Calculated properties

hybrid DFT (HSE06) run on rhombohedral ordered In0.2Ga0.8P0.4As0.6 in R3m, rhombohedral, -1.2% biaxial strain in the (0001) plane (remark: without LO-TO splitting) finished: highest zone-center phonon frequency = 382 cm-1
hybrid DFT (HSE06) run on cubic Mn3CdN in Pm-3m, cubic (remark: not the ground state) finished: formation energy = -0.16 eV/atom
DD-PBE0 run on KBaBiI6 in P312 finished: computed band gap = 4.55 eV
AM05 run on trigonal Pd9MgZn2 in P-3m1, trigonal finished: density of states within about 0.4 eV of the Fermi level = 0.862 states/eV per atom, energy of mixing from Pd3Zn and Pd3Mg in the Pm-3m structure = 2.237 meV/atom
r2SCAN+D3(BJ)-ATM run on hexagonal LuCuO2 in P63/mmc, hexagonal, -1% biaxial strain in the (10-10) plane (remark: without LO-TO splitting) finished: highest zone-center phonon frequency = 769 cm-1
DFT (PBEsol) run on SrLuO4 in Cm (remark: doubtful: a missing or small moment may come from starting with too little spin, or none) finished: computed band gap = 0.00 eV
DFT (r2SCAN) run on rhombohedral ordered Hg0.5Zn0.5S0.5Se0.5 in R3m, rhombohedral finished: volume = 24.3 Å³/atom
MACE-MPA-0 (machine-learned potential) run on monoclinic ordered Mg0.25Cd0.75Se0.25Te0.75 in Pm, monoclinic finished: bulk modulus = 35 GPa
hybrid DFT (HSE06) run on C54-TiSi2, -2.4% uniaxial strain along [100] finished: computed band gap = 0.00 eV; vs observed: unstrained TiSi2 (face-centred orthorhombic, Fddd): band gap 0 eV (a metal, no gap)
DFT (r2SCAN) run on monoclinic HfNbSi2O7 in C2, monoclinic, on the lattice of HfVSi2O7 finished: mean distance to the nearest neighbour = 1.687 Å, mean distance from the Nb site to its 6 nearest neighbours = 2.158 Å
SevenNet-0 (machine-learned potential) run on SrCO3 in R3m, +1.5% uniaxial strain along [0001] finished: energy relative to the unstrained cell = 0.378 meV/atom, uniaxial stress, positive in tension = 0.601 GPa
DFT (PBEsol) run on ZrMo2O8 in Pmn21, -1% uniaxial strain along [001] finished: lowest optical phonon at the zone centre (negative if imaginary) = 26.62 cm⁻¹, mean electronic relative permittivity = 3.760, long-wavelength refractive index (mean over directions) = 1.939
MACE-MPA-0 (machine-learned potential) run on tetragonal MgGeN2 in I-42d, tetragonal finished: elastic constant C44 = 134.5 GPa, Poisson's ratio (Hill average) = 0.271, longitudinal speed of sound in a polycrystal = 7.683 km/s, transverse speed of sound in a polycrystal = 4.304 km/s, elastic Debye temperature = 620.3 K
hybrid DFT (HSE06) run on monoclinic LuTaSe4 in C2/c, monoclinic finished: formation energy = -1.20 eV/atom
DFT (PBEsol) run on Hf2C in R-3m finished: bulk modulus = 148 GPa
hybrid DFT (HSE06) run on monoclinic YScGe2 in Pm, monoclinic finished: volume = 20.9 Å³/atom
PBE0-1/3 run on Hg5SeTe4 in I-4 finished: computed band gap = 0.80 eV
r2SCAN+D3(BJ) run on rhombohedral BeCd2ZnTe4 in R3m, rhombohedral finished: hole mass (harmonic mean over directions) = 0.277 m_e
HISS run on trigonal In2Al4N3P3 in P3m1, trigonal finished: computed smallest direct gap = 0.831 eV, hole mass (harmonic mean over directions) = 0.425 m_e
MACE-MPA-0 (machine-learned potential) run on L12 FePt3 (remark: not the ground state; without LO-TO splitting) finished: highest zone-center phonon frequency = 184 cm-1
hybrid DFT (HSE06) run on monoclinic ZnInGaZrN4 in Pm, monoclinic finished: formation energy = -0.50 eV/atom
WC run on ilmenite ZnSnO3 finished: formation energy = -1.59 eV/atom
OFR2 run on rhombohedral Ca4ZnSe5 in R-3m, rhombohedral finished: mean electron effective mass = 0.61 m_e
non-SCC DFTB (tight binding) run on β-cristobalite SiO2 in I-42d, +3% shear strain between [110] and [001] finished: energy relative to the unstrained cell = 1.009 meV/atom, shear stress = 0.779 GPa